Calculated properties

With MS2, we obtain for Pb2TiSnO6 in Amm2 (+6.75% shear strain between [001] and [010]) a conduction-band effective mass of 0.40 m_e.
With rev-vdW-DF2, we obtain for AlBN2 in P3m1 a conduction-band effective mass of 0.56 m_e.
Calculations on cubic CsPbBr3 (+3% uniaxial strain along [110]) with LAK (remark: doubtful: the result may have an error that comes from the set-up or the analysis) yield a conduction-band effective mass of 0.27 m_e.
With GGA-PBEsol, we obtain for HfTi3O8 in Pmmm (remark: doubtful) a conduction-band effective mass of 0.91 m_e.
Calculations on Zr3Si3N8 in R3 (on the lattice of Ge3Si3N8) with LDA yield a conduction-band effective mass of 0.47 m_e.
With LDA, we obtain for SnGeS2 in Pmc21 a conduction-band effective mass of 0.38 m_e.
Calculations on CsLuTi2O6 in Amm2 (at 3 GPa) with mBJ yield a conduction-band effective mass of 1.94 m_e.
With LDA, we obtain for Ba2ZrSnO6 in P4/mmm (+3% uniaxial strain along [001]) a conduction-band effective mass of 0.30 m_e.